Calculated properties

With HSE06, we obtain for rock-salt CdS (Fm-3m) a theoretical smallest direct gap of 2.797 eV. Experimentally, CdS (wurtzite, P63mc) has a band gap of 2.45 eV.

Calculations on GeMgO2 (P4/nmm, no. 129) with HSEsol yield a theoretical smallest direct gap of 3.037 eV.

With PBEsol, we obtain for a sheet of WMoSe4 a theoretical smallest direct gap of 1.558 eV.

Calculations on Ba3O9Ti2Zr (Amm2, no. 38) with PBE yield a theoretical smallest direct gap of 3.085 eV.